Pt on Co's site near Co on Si's site in cubic CoSi₂ (space group Fm3̄m, #225) was studied in r²SCAN, where its distance from the Pt defect atom to the nearest Co site of the perfect lattice equals 0.01 Å.